Q: What does r2SCAN, of the electrons alone, at long wavelengths give for CdAlBO4 in I-4, No. 82?
A: The index of refraction is 1.752 and the Δn is 0.011.

Q: What does r2SCAN, of the electrons alone give for byströmite (MgSb2O6)?
A: The index of refraction is 1.956 and the Δn is 0.080.
In the lab, it shows a refractive index of 1.885 (bystromite, at 589 nm).

Q: What does r2SCAN, of the electrons alone, at long wavelengths give for Tl3ScF6 in R-3?
A: The index of refraction is 1.772 and the Δn is 0.072.

Task: estimate the r2SCAN, of the electrons alone, at long wavelengths result for Mg6V4As2O21 in C2, No. 5.
Answer: index of refraction 1.910 and Δn 0.173

Task: estimate the r2SCAN, of the electrons alone, at long wavelengths result for Mg6SbPN2 in I-42m, No. 121.
Answer: index of refraction 2.979 and Δn 0.008

Q: What does r2SCAN, of the electrons alone, at long wavelengths give for NaVO3 in R3c, No. 161?
A: The index of refraction is 2.259 and the Δn is 0.326.
Measurements on NaVO3 (β, metamunirite, Pnma) find a refractive index of 1.78 (at 589 nm, least principal value).

Q: What does r2SCAN, of the electrons alone, at long wavelengths give for BaLa2ZnO5 in I4/mcm, No. 140?
A: The index of refraction is 2.112 and the Δn is 0.027.

Task: estimate the r2SCAN, of the electrons alone, at long wavelengths result for Na2SrGeO4 in Cmc2_1, No. 36.
Answer: index of refraction 1.716 and Δn 0.025

Q: What does r2SCAN, of the electrons alone, at long wavelengths give for RbK2TbCl6 in R3, No. 146?
A: The index of refraction is 1.544 and the Δn is 0.005.

Task: estimate the r2SCAN, of the electrons alone, at long wavelengths result for KNa(IO3)2 in Pc, No. 7.
Answer: index of refraction 1.792 and Δn 0.110

Task: estimate the r2SCAN, of the electrons alone, at long wavelengths result for zinc-blende AgI.
Answer: index of refraction 2.152 and Δn 0.000
In experiments on it, the refractive index is 2.22 (sphalerite, at 589 nm). In experiments on AgI (iodyrite, P63mc), the size of the birefringence is 0.01 (single crystal, at 589 nm).

Task: estimate the r2SCAN, of the electrons alone, at long wavelengths result for Ca2ScNbO6 in R3.
Answer: index of refraction 2.098 and Δn 0.038